Calculated properties

1. Sn in place of one Si atom 2.1 Å below the Sc-terminated ScSi(010) surface, axes c < a < b: rev-vdW-DF2 Sn height above the topmost atoms of the clean surface -2.14 Å, Δr(Sn) relative to the lattice site 0.07 Å, minimum Sn–Si interatomic distance 2.70 Å, minimum Sn–Sc interatomic distance 2.80 Å, Bader charge on Sn -1.15 e, maximum host-atom displacement 0.20 Å
2. bare (001) surface of monoclinic ZrO$_2$, surface Zr atom (bonded to 4 O, and to O of the adsorbate; 0.8 Å below the adsorbate-free surface's top heavy atom) beside reacted EtOH (split into C2H5O (on Zr) and H (on O)), θ = 0.93 nm⁻²: r²SCAN ΔSCF on r²SCAN+rVV10 geometries (remark: its lab check passed, but had no case like this; the surface is metastable, as it has a lower form; its calibration, in a metal, may not carry over; other products may be lower; less sure for a transition metal in a compound) Zr 3d5/2 binding energy (referenced to the vacuum level of the adsorbate-free surface, calibrated to one measured line) 186.89 eV
3. product-side complex on the gas-phase abstraction pathway from SiH$_3$N(CH$_3$)$_2$ + O to SiH$_3$N(CH$_2$)(CH$_3$) + OH, on the triplet surface: r²SCAN-D4//ωB97X-D3(BJ) (remark: not checked against measurements) H$_{rel}$ (298 K, separated reactants as zero) -91.2 kJ mol⁻¹
4. TiO$_2$(101) (anatase, clean surface), C atom (bonded to 3 H and N; one of 4 alike) of intact adsorbed SiMe2(NMe2)2, θ = 0.86 nm⁻²: r²SCAN+rVV10 minimum bond distance r$_{min}$(C–H) 1.08 Å, d$_{max}$(C–H) 1.10 Å, bond distance R(C–N) 1.49 Å, vertical distance above the highest heavy atom of the adsorbate-free surface 1.9 Å
5. alpha-quartz SiO$_2$ (P3$_2$21, trigonal), zirconium–sulfur complex ($\mathrm{Zr_{Si}}$–$\mathrm{S_{O}}$), charge +3, spin 1/2, about C1 symmetry, nucleus: S with 1 O at 1.58 Å and 1 Si at 2.34 Å, part of the defect and with the most spin: HSE06 (remark: the sign means little, as η is near 1) C$_Q$(³³S) 37.2 MHz, EFG asymmetry parameter η 0.99
6. MoF$_5$ adsorbate on the Si termination of Mo$_3$Si(110) with an existing CH$_3$ adlayer (5.9 CH$_3$ nm⁻²), cell cross-section 1.35 nm^2: r²SCAN+rVV10//rev-vdW-DF2 (remark: the same calculation in rev-vdW-DF2 missed its lab check on clean surfaces; the layer rearranges into a higher form than its reference, and a lower one may exist) adsorption energy E$_{ads}$ (negative = bound) -2.52 eV
7. near-interface V_Ga-H defect in an Al$_2$O$_3$/As-terminated In$_{0.5}$Ga$_{0.5}$As(001) stack, depth 5.4 Å in the In$_{0.5}$Ga$_{0.5}$As, upper As-terminated (001) face against Al$_2$O$_3$, interface 1: HSE06 (remark: one site in one model) spin-only total magnetic moment of the supercell, charge state +1 1 Bohr magnetons, distance from the H atom to its nearest bonded neighbor, As, in the +1 charge state 1.523 Å, IAO charge of the H atom, charge state +1 0.01 e, maximum Hirshfeld spin moment on a single atom (As), charge state +1 0.26 Bohr magnetons
8. amorphous InGaZnO4, Ga atom (bonded to 4 O; 3.91 Å from the defect) at an O vacancy with one H 2.2 Å away (charge -1; as H on metal; the missing O was bonded to 1 Ga and 2 Zn; the metals nearest to the vacant site are Zn at 1.6 Å, Ga at 1.7 Å, Zn at 1.7 Å, Zn at 2.7 Å and Zn at 3.3 Å): HSE06 on r²SCAN geometries (remark: such values missed their lab check; a learned potential made the glass; it may ionize in a larger cell; metals trap two of the electrons, and in HSE06 such forms are almost never as stable as charge +1) ⁷¹Ga quadrupole coupling constant (C_Q) -22.2 MHz
9. vapor-phase conversion of InH$_2$Cl and AlH$_3$ into InH$_3$ and AlH$_2$Cl by exchange of ligands: collision theory for hard spheres 5 Å across (remark: not checked against measurements; no saddle was found, and the real rate may be far lower) upper-bound log₁₀[k$_∞$(100 °C)/(cm³ molec⁻¹ s⁻¹)] -9.4, upper-bound log₁₀[k$_∞$(200 °C)/(cm³ molec⁻¹ s⁻¹)] -9.3, upper-bound log₁₀[k$_∞$(300 °C)/(cm³ molec⁻¹ s⁻¹)] -9.3, upper-bound log₁₀[k$_∞$(400 °C)/(cm³ molec⁻¹ s⁻¹)] -9.2
10. polar orthorhombic HfO$_2$ (Pca2$_1$, orthorhombic), tungsten dopant on a hafnium site ($\mathrm{W_{Hf}}$), charge +1, spin 1/2, about C1 symmetry, nucleus: W with 7 O at 1.93 to 2.20 Å, part of the defect and with the most spin: DD-PBE0 on HSE06 geometries (remark: the electron may be partly the host's own) atomic spin population (Voronoi partitioning) 0.751 electrons
11. wurtzite GaN (P63mc), Rh on Ga's site, charge -1, spin 3/2, about C3v symmetry, nucleus: Rh with 4 N at 2.13 Å, part of the defect and with the most spin: PBEsol on HSE06 geometries atomic spin population (Voronoi partitioning) 1.859 electrons
12. HfN (Fm-3m), C trapped at a vacancy of Hf, C next to 1 N, host N displaced off the lattice sites, including the vacancy's formation, C taken from CH4 with release of H2, removed Hf referred to the pure element: RPBE on rescaled r²SCAN geometries (remark: not checked against measurements) solution energy without ZPE correction 5.75 eV, solution energy including r2SCAN zero-point energy 5.25 eV
13. solid La(C5HMe4)3 (C5HMe4 has SMILES Cc1c(C)c(C)[cH-]c1C), molecular crystal, space group R-3, 2 formula units per primitive cell, hypothetical packing copied from the Ce analogue: r²SCAN+rVV10//rev-vdW-DF2 (remark: the same calculation in rev-vdW-DF2 missed its lab check on differences between like compounds; melting and decomposition are ignored) log₁₀(P$_{sat}$/Pa) at 25 °C -9.9, log₁₀(P$_{sat}$/Pa) at 200 °C 0.1, log₁₀(P$_{sat}$/Pa) at 250 °C 1.7, log₁₀(P$_{sat}$/Pa) at 300 °C 3.1, sublimation temperature at 1 Torr vapor pressure 537 K
14. rutile GeO2 (P42/mnm), Sb on Ge's site next to a vacancy of O, charge +1: r2SCAN (remark: such values missed their lab check) O 1s E$_B$(defective) − E$_B$(pristine) in the initial-state picture for an atom 2.2 Å from the defect centre 0.33 eV, initial-state chemical shift of the O 1s binding energy with respect to the defect-free host, averaged over 2 atoms located 2.3 Å from the center of the defect 0.36 eV, Ge 2p E$_B$(defective) − E$_B$(pristine) in the initial-state picture for an atom 2.3 Å from the defect centre 0.64 eV, O 1s E$_B$(defective) − E$_B$(pristine) in the initial-state picture for an atom 2.4 Å from the defect centre 0.35 eV, Ge 2p E$_B$(defective) − E$_B$(pristine) in the initial-state picture for an atom 2.6 Å from the defect centre 0.67 eV, initial-state chemical shift of the O 1s binding energy with respect to the defect-free host, averaged over 2 atoms located 2.7 Å from the center of the defect 0.64 eV
15. oxygen-doped P6₃mc InN with 2.78% substitution on the nitrogen sublattice (8.9×10²⁰ dopant atoms/cm³), periodic neutral impurities, r2SCAN lattice of the undoped host, spin-orbit coupling neglected: HSE06 on r²SCAN geometries (remark: not checked against measurements) height of the Fermi level above the conduction band bottom for rigid-band doping of the pure crystal to the same free-electron density 1.563 eV, N(E$_F$) of the undoped host with rigid bands filled to the same electron concentration 1.5e+21 per eV per cm³
16. cubic NiSi$_2$ (Fm-3m, cubic), one C atom captured by the Si monovacancy, 4-fold Si-coordinated C, one Ni transferred from the Ni to the Si sublattice, relative to the defect-free host, C supplied by CH$_4$ with H$_2$ as by-product, Si at its elemental chemical potential: PBEsol on rescaled r²SCAN geometries (remark: not checked against measurements) solution energy without ZPE correction 4.53 eV, solution energy including r2SCAN zero-point energy 4.00 eV
17. aqueous Zr(OH)$_3$-OZr(OH)$_3$ + H$_2$O$_2$ reaction (Zr–O cleaved, etchant O–O bond preserved, ZrO$_2$ cluster model), 3 additional explicit water molecules, 1 M etchant, pathway in which the metal first binds the incoming group: ωB97M-V/SMD//B3LYP-D4 (remark: this method missed its lab check; includes the metal's uptake of water; the metal may hold too few waters; forms with a further bridge, which can be much lower, were left out) ΔE$_{elec}$ of the reactant complex vs. separated reactants -136.5 kJ mol⁻¹, E$_{el}$(TS1, Zr-O formation) − E$_{el}$(separated reactants) -124.9 kJ mol⁻¹, ΔE$_{elec}$ of the H-transfer transition state TS2 vs. separated reactants -138.6 kJ mol⁻¹, IM2 electronic energy vs. isolated reactants (non-water ligand added to metal, target bond unbroken) -169.7 kJ mol⁻¹, electronic energy of the third transition state relative to the separated reactants (Zr-O forms, Zr-O breaks and H transfer) -116.4 kJ/mol
18. amorphous TeO2, reaction Te-O + NH3 → Te-NH2 + H-O of one molecule with one Te-O bond, at one 1.95 Å bond picked for a low transition state, with the attacked Te bonded to 4 O, and the leaving O to 2 Te at an angle of 134° to the bond: r²SCAN+rVV10 (remark: not checked against measurements; a learned potential made the glass) reactant complex energy with respect to the isolated molecule and the empty glass 0.04 eV
19. reaction of SiHCl$_2$NH$_2$ with NH$_3$ to form SiHCl(NH$_2$)$_2$ and HCl in the gas phase: transition-state theory with Eckart tunneling on CCSD(T)//ωB97X-D3(BJ) (remark: the same calculation in ωB97M-V missed its lab check on rates) log10 of the high-pressure-limit rate constant (cm³ molecule⁻¹ s⁻¹) at 100 °C -18.0, log10 of the high-pressure-limit rate constant (cm³ molecule⁻¹ s⁻¹) at 200 °C -17.2, log10 of the high-pressure-limit rate constant (cm³ molecule⁻¹ s⁻¹) at 300 °C -16.6, log10 of the high-pressure-limit rate constant (cm³ molecule⁻¹ s⁻¹) at 400 °C -16.2
20. dissociative splitting of O$_2$(ads) to 2 O(ads) over Al-terminated NiAl (100): RPBE//rev-vdW-DF2 (remark: the path may rise further; it probably has a faster way to split; only an estimate, as no saddle converged) energy barrier for the surface reaction from the adsorbed initial state 0.03 eV, transition-state energy relative to the gas-phase reactant -3.25 eV
21. F-terminated Si$_{0.5}$Ge$_{0.5}$(100)-(2×1) with one F per dimer atom, etch step (*Si)SiF3 + *Ge-F → *Si-*Ge + SiF4(g), where the two that stay were already bonded before the step (SiF4 leaving, with a neighbour's F; once the site has reacted with 2 F2), initial-state bond distances at the Si site: 1.56, 1.58 and 1.60 Å to F, 2.33 Å to another Si, with the 2.33 Å bond breaking, surface cell of 1.22 nm²: transition-state theory on HSE06-D3(BJ)//r²SCAN+rVV10 (remark: r2SCAN+rVV10 missed its lab check on barriers; one random arrangement of the alloy) barrier-crossing rate constant at 25 °C, expressed as log10(k/s⁻¹) -4.1, barrier-crossing rate constant at 250 °C, expressed as log10(k/s⁻¹) 3.1, barrier-crossing rate constant at 600 °C, expressed as log10(k/s⁻¹) 6.9
22. O diffusion along the Σ11 (113)[1-10] symmetric tilt grain boundary in bcc Mo: PBEsol (remark: the same calculation in r2SCAN missed its lab check) activation energy for migration of interstitial O along [1-10] 0.65 eV, activation energy for migration of interstitial O along [33-2] 2.80 eV
23. reaction [Mg(C$_4$H$_5$O$_6$)(H$_2$O)$_5$]⁺(aq) ⇌ [Mg(C$_4$H$_4$O$_6$)(H$_2$O)$_5$](aq) + H⁺(aq), ligand, in any protonation state: L-tartrate: r²SCAN-D4/SMD//B3LYP-D4 with no outer waters and a literature proton hydration energy (remark: the same calculation in ωB97M-V/SMD missed its lab check; the method's mean absolute error on like measurements is 4.0 log units) pK_a at 25 °C 0.6
24. additional phosphorus atom in the amorphous Ru$_{72}$B$_{28}$ matrix, geometry-optimized from the largest cavities, site average: RPBE on r²SCAN geometries (remark: not checked against measurements; a learned potential made the glass; some hops end in hardly any well) insertion energy at the transition state of the easiest hop, with respect to bulk P 0.64 eV
25. cubic SiC (F-43m, cubic), arsenic on the silicon sublattice at the C-core 90° Shockley partial dislocation, Burgers vector 1/6⟨112⟩, line along ⟨110⟩, glide plane (111), core structure: glide set, with the double-period reconstruction, one defect per 12.3 Å of line: dielectric-dependent r²SCAN hybrid on r²SCAN geometries (remark: the same calculation in r2SCAN missed its lab check in Si) dislocation binding energy of the defect with charge +1, positive if attractive 0.25 eV
26. pristine Cu$_2$O(111), C atom (in C3H9Si; bonded to 3 H and Si; one of 3 alike) of reacted SiHMe3 (split into C3H9Si (on O) and OH (with O from the slab, with no bond to the surface)), θ = 0.81 nm⁻²: HSE06 ΔSCF on r²SCAN+rVV10 geometries (remark: not checked against measurements; another termination may be more stable; the surface is metastable, as it has a lower form; includes a rearrangement of the slab; other products may be lower) core-level C 1s binding-energy shift (relative to C bonded to 3 H and Si in gaseous SiHMe3) -0.40 eV
27. amorphous GeSe network, reaction Ge-Ge + NH3 → Ge-NH2 + H-Ge of one molecule with one Ge-Ge bond, at one 2.5 Å bond picked for a low transition state and for a low product, with the attacked Ge bonded to 3 Se and 1 Ge, and the leaving Ge to 4 Ge at angles of 82°, 107° and 112° to the bond: r²SCAN on r²SCAN+rVV10 geometries (remark: barely checked against measurements; a learned potential made the glass; probably about 0.2 eV too low, to judge by coupled cluster on molecules) E$_{TS}$ (vs. free gas + empty glass) 1.26 eV, activation energy relative to the molecule's lowest-energy state next to the bond 1.11 eV
28. alpha-Si3N4 (P31c), Ce on Si's site, on the 6c site with 4 N neighbours at a mean 1.74 Å: HSE06 (remark: the carriers may be the host's own; a charge may not be stable; a further charge may be stable; not checked against measurements) maximum stable charge state 2 e
29. rutile SnO$_2$ (P4$_2$/mnm, tetragonal), technetium dopant on a tin site ($\mathrm{Tc_{Sn}}$), charge +1, spin 1, about C2h symmetry, nucleus: Sn with 6 O at 2.06 to 2.10 Å, 3.73 Å from the atom with the most spin, mean of 2 alike: HSE06 (remark: the isotropic part lacks core polarization) isotropic ¹¹⁹Sn hyperfine coupling constant A$_{iso}$ -31.7 MHz, A$_{dip}$(¹¹⁹Sn) (A∥ = A$_{iso}$ + 2A_dip) -1.79 MHz
30. NH$_3$* → NH$_2$* + H* on Ru(10-15) with 2.4 Me-amd per nm², 1.69 nm² cell, Me-amd: N,N'-dimethylacetamidinate: harmonic transition-state theory on rev-vdW-DF2 (remark: this method missed its lab check on clean surfaces' barriers; any barrier to entering the layer is left out) log10 γ (reaction probability per gas-phase collision with the surface, no blocking by the layer, 300 °C) -3.4
31. bare (001) surface of β-Mo$_2$N, etch step *Mo + *NH2 + HF(g) → *Mo-F + NH3(g) (HF turning NH2 into NH3; once the site has reacted with 2 HF), 1.44 nm^2 surface supercell: r²SCAN+rVV10 (remark: not checked against measurements; a barrierless path may exist; a better way to the gas may need less; a higher saddle may lie on the way; its electronic state is in doubt; r2SCAN+rVV10's magnetism here may be an artefact; the surface is metastable, as it has a lower form) overall barrier including desorption (largest rise from any state to a later one) 1.94 eV
32. AlN, zirconium–magnesium complex ($\mathrm{Zr_{Al}}$–$\mathrm{Mg_{Al}}$), charge +1, spin 1/2, about Cs symmetry, nucleus: Al with 4 N at 1.87 to 1.91 Å, 1.91 Å from the atom with the most spin: DD-PBE0 on HSE06 geometries e²qQ/h of ²⁷Al 5.53 MHz, atomic spin population (Voronoi partitioning) -0.004 electrons